Calculated properties

Compound, Method, Remark, Dissociation energy D_0 [eV]
gas-phase dissociation VO(OMe)3⁺ → V(OMe)3 + O⁺, ωB97M-V//ωB97X-D3(BJ), not checked against measurements, 10.08